DFT results

Q: What does r²SCAN give for MnRuAuAl [F-43m, no. 216]?
A: The enthalpy of formation is -0.38 eV atom⁻¹.

Q: What does GGA-PBEsol give for MgPtAl<sub>5</sub> [P4/mmm, no. 123]?
A: The enthalpy of formation is -0.34 eV atom⁻¹.

Task: estimate the GGA-PBEsol result for Sc<sub>4</sub>GaC<sub>2</sub>Sb [P-6m2, no. 187].
Answer: enthalpy of formation -0.69 eV atom⁻¹

Task: estimate the r²SCAN result for AgAlSe<sub>2</sub> [P4<sub>2</sub>/m, no. 84].
Answer: enthalpy of formation -0.67 eV atom⁻¹

Task: estimate the r²SCAN+rVV10 result for HgGaI [P3m1, no. 156].
Answer: enthalpy of formation -0.29 eV atom⁻¹

Task: estimate the rev-vdW-DF2 result for LuHfGe<sub>4</sub> [Pm, no. 6] (remark: doubtful: it includes the strain energy of another functional's geometry).
Answer: enthalpy of formation -0.57 eV atom⁻¹

Q: What does HSE06 give for KRuSe<sub>2</sub> [R3m, no. 160] (remark: doubtful: the run may have ended in a false, metastable or unconverged electronic or spin state)?
A: The enthalpy of formation is -0.62 eV atom⁻¹.

Q: What does HSE06 give for Cu<sub>3</sub>Ir [I4/mmm, no. 139]?
A: The enthalpy of formation is 0.18 eV atom⁻¹.

Q: What does HSE06 give for Sc<sub>6</sub>PdAuIn<sub>4</sub> [I4/mmm, no. 139]?
A: The enthalpy of formation is -0.66 eV atom⁻¹.

Q: What does r²SCAN+D3(BJ)-ATM give for Ba2RuAlO6 [Fm-3m] (remark: not the ground state)?
A: The enthalpy of formation is -2.57 eV atom⁻¹.

Q: What does HSE06 give for AuBiF<sub>4</sub> [I4<sub>1</sub>/amd, no. 141]?
A: The enthalpy of formation is -1.66 eV atom⁻¹.

Q: What does LDA give for K<sub>5</sub>AuCl<sub>4</sub> [C2/m, no. 12] (remark: doubtful: it includes the strain energy of another functional's geometry)?
A: The enthalpy of formation is -1.67 eV atom⁻¹.